Calculations on orthorhombic IrCaB (space group Cmce) with DFT-r2SCAN yield a CIE 1976 lightness of 74, an a* coordinate in CIELAB color space of -1, a b* of -1 and a CIELAB chroma C* of 1.

Calculations on monoclinic In$_2$CuLa$_8$ (space group C2/m) with DFT-r2SCAN yield a CIE 1976 lightness of 84, an a* coordinate in CIELAB color space of 1, a b* of 0.00 and a CIELAB chroma C* of 1.

With DFT-r2SCAN, we obtain for orthorhombic Mn (manganese metal) (space group Cmcm) a CIE 1976 lightness of 72, an a* coordinate in CIELAB color space of -4, a b* of 2 and a CIELAB chroma C* of 5.

Calculations on tetragonal Ir$_4$HfY$_2$Ge$_3$ (space group P$\bar{4}$m2) with DFT-r2SCAN yield a CIE 1976 lightness of 71, an a* coordinate in CIELAB color space of 2, a b* of -4 and a CIELAB chroma C* of 4.

With DFT-r2SCAN, we obtain for Li3CdGa (space group P21/m) a CIE 1976 lightness of 76, an a* coordinate in CIELAB color space of 2, a b* of 3 and a CIELAB chroma C* of 4.

With DFT-r2SCAN, we obtain for tetragonal AgPt$_2$Ti$_2$ (space group P4/mbm) a CIE 1976 lightness of 78, an a* coordinate in CIELAB color space of -2, a b* of 9 and a CIELAB chroma C* of 9.

With DFT-r2SCAN, we obtain for tetragonal Ir$_4$FeV$_5$ (space group P4/mmm) a CIE 1976 lightness of 81, an a* coordinate in CIELAB color space of 0.00, a b* of -3 and a CIELAB chroma C* of 3.

Calculations on tetragonal AgNi$_2$MnN (space group P4/mmm) with DFT-r2SCAN yield a CIE 1976 lightness of 75, an a* coordinate in CIELAB color space of 6, a b* of 7 and a CIELAB chroma C* of 9.

With DFT-r2SCAN, we obtain for cubic GaCaF$_6$ (space group Fm$\bar{3}$m) a CIE 1976 lightness of 11, an a* coordinate in CIELAB color space of -1, a b* of -16 and a CIELAB chroma C* of 16.

Calculations on Ca2AgGa6Sn (space group P-4m2) with DFT-r2SCAN yield a CIE 1976 lightness of 81, an a* coordinate in CIELAB color space of -1, a b* of -3 and a CIELAB chroma C* of 3.

Calculations on tetragonal Al$_5$RhMg (space group P4/mmm) with DFT-r2SCAN yield a CIE 1976 lightness of 88, an a* coordinate in CIELAB color space of -1, a b* of 4 and a CIELAB chroma C* of 4.

With DFT-r2SCAN, we obtain for tetragonal Ga$_2$IrSc$_2$ (space group P4/mbm) a CIE 1976 lightness of 74, an a* coordinate in CIELAB color space of -1, a b* of -1 and a CIELAB chroma C* of 2.